Simulation summary

| compound | case | method | remark | TS energy (relative to the isolated molecule and bare glass) [eV] | transition-state energy above the molecule's lowest state beside the bond [eV] |
|---|---|---|---|---|---|
| amorphous SiO2 of low density | reaction Si-O + HF → Si-F + H-O of one molecule with one Si-O bond, at one 1.62 Å bond picked for a low transition state, with the attacked Si bonded to 4 O, and the leaving O to 2 Si at an angle of 129° to the bond | rev-vdW-DF2 on r2SCAN+rVV10 geometries | barely checked against measurements; the glass is a bond-switching model; probably about 0.2 eV too low, to judge by coupled cluster on molecules; the attacked bond doesn't fully break | 0.35 | 0.70 |